Simulation summary

At the r2SCAN+rVV10 level, PbZrO4 [Cmmm] shows a crystallographic density D_x of 7.49 g/cm3, an energy above the convex hull of competing phases of 46 meV atom⁻¹ and an E_coh of 5.75 eV/atom. At the r²SCAN level, o-P2O5 (spin-unpolarized) shows a crystallographic density D_x of 2.66 g/cm3 and an E_coh of 5.11 eV/atom. In experiments on P2O5 (orthorhombic, Fdd2), the density is 2.7 g/cm³. In experiments on P2O5 (phase not stated), the cohesive energy is 4.9855 eV per atom (298 K). According to r²SCAN, CoTeO4 [P21/c] has a crystallographic density D_x of 6.24 g/cm3, an energy above the convex hull of competing phases of 22 meV atom⁻¹ and an E_coh of 4.20 eV/atom. According to r²SCAN, Ni7Fe [No. 123] has a crystallographic density D_x of 9.08 g/cm3, an energy above the convex hull of competing phases of 12 meV atom⁻¹, an E_coh of 4.71 eV/atom and a DOS at the Fermi level of 1.02 per eV per atom. According to HSE, GeSi53 [No. 216] has a crystallographic density D_x of 2.38 g/cm3 and an energy above the convex hull of competing phases of 1 meV atom⁻¹. At the r²SCAN level, Al2Pd3La2 [No. 63] shows a crystallographic density D_x of 7.22 g/cm3, an energy above the convex hull of competing phases of 3 meV atom⁻¹, an E_coh of 4.79 eV/atom and a DOS at the Fermi level of 0.52 per eV per atom. At the r²SCAN level, FeMnB2 [No. 38] shows a crystallographic density D_x of 6.62 g/cm3, an energy above the convex hull of competing phases of -13 meV atom⁻¹, an E_coh of 5.44 eV/atom and a DOS at the Fermi level of 0.35 per eV per atom. At the r²SCAN level, GeF2 [P212121] shows a crystallographic density D_x of 3.75 g/cm3, an energy above the convex hull of competing phases of 12 meV atom⁻¹ and an E_coh of 4.05 eV/atom. In the lab, it shows a density of 3.64 g/cm³ (orthorhombic, 298 K) and a cohesive energy of 4.19 eV per atom (heats of formation).